Simulation summary

LaNi2 (space group Cmmm); DFT-r2SCAN (remark: the magnetic order is undecided); magnetic moment per atom 0.0 μB per atom